Simulation summary

Formula & Symmetry & System & Method & Total magnetic moment per atom [μB/atom] \\
\hline
BaSrTiRuO$_6$ & F-43m & +1.5% uniaxial strain parallel to [111] & HSE06 & 0.20 \\